Calculated properties

Task: estimate the HSE06+D3 result for a sheet of Zr2TiS3Se3 (Cm) (1 layer).
Answer: computed smallest direct gap 1.079 eV

Q: What does LDA give for a substitutional Cl impurity at the S site (site 2 of 2) in Ga1 In5 S2 Se4 (No. 156) (1 out of 6) (remark: doubtful)?
A: The net spin moment of the cell is 0.327 μB and the largest spin moment on one atom is 0.024 μB.

Q: What does r2SCAN give for CsRbKCdF5 (Imm2) (remark: doubtful)?
A: The hole mass (harmonic mean over directions) is 1.988 m_e.

Q: What does HSE06+D3 give for a sheet of S2 Se4 Sn2 Ti1 (No. 12) (1 ML)?
A: The mean distance to the nearest neighbour is 2.570 Å, the height between the outermost atoms is 3.124 Å, the lattice constant a is 3.669 Å and the lattice constant b is 19.26 Å.